| Formula | System | Theory | Remark | Result |
|---|---|---|---|---|
| substrate-free HfO2 film 6 cation layers thick, cut parallel to the (100) plane of the tetragonal P42/nmc crystal | indexing cell: 3.6 × 3.6 × 5.2 Å, adsorbates: none | r2SCAN+rVV10 | not checked against measurements; the film left that phase as it relaxed, and what it became depends on the search | d_1,2 (cation layers numbered from the surface, mean of both surfaces) 1.149 Å; d_2,3 (cation layers numbered from the surface, mean of both surfaces) 2.499 Å; d_3,4 (cation layers numbered from the surface, mean of both surfaces) 1.256 Å |
| free-standing (100) slab of polar orthorhombic (Pca21) ZrO2 with 6 cation layers | biaxially strained by +3%, bare surfaces, polar axis [001] | r2SCAN+rVV10 | not checked against measurements; it may have no barrier to the lower form; only metastable | distance between cation planes 1 and 2, counting from the side with the higher vacuum potential 2.732 Å; distance between cation planes 2 and 3, counting from the side with the higher vacuum potential 2.592 Å; distance between cation planes 3 and 4, counting from the side with the higher vacuum potential 2.604 Å; distance between cation planes 4 and 5, counting from the side with the higher vacuum potential 2.606 Å; distance between cation planes 5 and 6, counting from the side with the higher vacuum potential 2.601 Å |